Calculated properties

| Formula | Case | Functional | Remark | Frozen-atom removal energy (to take neutral MoH far away with every atom frozen) [eV] |
|---|---|---|---|---|
| H-modified Mo(110) (21.5 H nm⁻² added to the bare surface) | recoil ejection of MoH from the surface, outward-normal kick to the whole MoH group incl. shared ligands, 10 Mo-Mo, 3 Mo-H and 1 H-Mo bonds to the surface, Mo 1.17 Å below the highest atom, 0.84 nm² cell, 0 K | RPBE on r2SCAN geometries | the same calculation in r2SCAN missed its lab check on differences between elements' cohesive energies | 8.42 |